Simulation summary

- trigonal Cs<sub>27</sub>Ga<sub>11</sub>Te<sub>10</sub> (P3, No. 143): DFT (r2SCAN) bulk modulus B<sub>0</sub> 10 GPa
- Cs2Au3Si4O8 (P6/mmm): DFT (r2SCAN) bulk modulus B<sub>0</sub> 37 GPa